gas-phase dissociative electron attachment e⁻ + Ga(MeCp)Me → GaMe + MeCp⁻ by r2SCAN-D4//ωB97X-D3(BJ) (remark: not checked against measurements) → 0 K thermochemical limit for the reaction -0.23 eV
gaseous AlHMeCl, name: chlorohydrido(methyl)aluminium by binary-encounter-Bethe (BEB) theory on Hartree-Fock orbitals with an ωB97M-V threshold (remark: not checked against measurements) → maximum of the total ionization cross section σ_ion(E) for electron collisions 9.44 Å², peak position of the electron-impact ionization cross section 66 eV
wurtzite AlN with 6.25% Zn and 2.08% W on the cation sublattice, stress-free, Al44Zn3WN48 SQS supercell, one configuration by DFT-LDA → longitudinal sound velocity v33^D 9.93 km/s
cubic diamond (carbon), W(C), charge state 0, 2 unpaired spins by PBEsol (partly with r2SCAN force constants) + T-matrix (remark: not checked against measurements; leaves out scattering by the defect's spin or reorientation; from a small supercell, whose images affect the defect strongly) → resonant frequency of phonon–defect scattering 4.1 THz